{"compound": "HCOOH* → CHOH* + O* on Mo(110) precovered with 7.1 F/nm²", "system": "A = 1.12 nm²", "method": "harmonic transition-state theory on optB88-vdW//rev-vdW-DF2", "remark": "the same calculation in rev-vdW-DF2 missed its lab check on clean surfaces' barriers; the barrier may be too high, as the path starts above the reactants' lowest state; the layer rearranges into a higher form than its reference, and a lower one may exist; any barrier to entering the layer is left out", "log10 of the reactive sticking coefficient at 300 °C, neglecting site blocking by the layer": 0.0}
{"compound": "reaction Ru(acac)2(CO)2* → Ru(acac)(CO)2* + acac* on Ru(0001) precovered with 1.9 acac per nm²", "system": "1.59 nm² cell, acac: acetylacetonate", "method": "harmonic transition-state theory on optB88-vdW//rev-vdW-DF2", "remark": "the same calculation in rev-vdW-DF2 missed its lab check on clean surfaces' barriers; a lower path may have been missed; any barrier to entering the layer is left out; DFT didn't follow the whole path; may be too fast, as any rise to the separated fragments isn't counted", "log10 of the reactive sticking coefficient at 300 °C, neglecting site blocking by the layer": 0.0}